Computed values

## clean Si(001)-2x1, reaction P(SiH3)3(g) → P(SiH3)2* + SiH3* (dissociative adsorption; the two halves go to the two atoms of one dimer) at whichever two nearby dimer atoms give the lowest path (bare Si and bare Si), periodic surface cell, 2.36 nm²
r2SCAN+rVV10 results
zero-point correction to the activation barrier (from the adsorbed state): -0.04 eV
zero-point correction to the transition-state energy (relative to the separated reactants): 0.02 eV
zero-point correction to the adsorption energy before reaction: 0.05 eV
zero-point correction to the reaction energy (from the separated reactants to the product): 0.04 eV